DFT results

| Crystal | Symmetry | Functional | d<sub>avg</sub> (Sc site to first-shell neighbours) [Å] |
|---|---|---|---|
| Al1 O6 Sc3 | Cm | DFT (PBEsol) | 2.068 |